| Compound | Case | Method | Remark | Energy of molecular adsorption, with negative values meaning bound [eV] |
|---|---|---|---|---|
| dried a-SiO2 substrate with strained Si exposed at the surface and free OH at 1.4 groups/nm² | MoO2Cl2 adsorbed on a full inhibitor layer of (dimethylamino)trimethylsilane (bound by SiMe3(NMe2) → SiC3H9* + C2H6N*; 0.7 per nm²), 1.45 nm² cell | r2SCAN+rVV10 | not checked against measurements; one patch of a glass that a learned potential made; the slab has a lower form | -0.87 |